Simulation summary

| compound | space group | system | theory | remark | defect formation energy ΔH_D,q (q = +1, E_F = E_V) [eV] |
|---|---|---|---|---|---|
| monoclinic ZrO2 | P21/c | Si on O's site, site 4e at 0.43 0.17 0.66, in the growth that favours it most | r²SCAN with HSE06 band edges | further charges may be stable | 1.14 |